Calculated properties

According to WC, the (010) surface plane of AuCuSn$_2$ [Pnnm] (7.2 Å thick film) has a work function φ of 4.2 eV.